Sc4AsS4 (I4/m) by r2SCAN meta-GGA => band centre from the Fermi level (filled shells, S 3p) -4.61 eV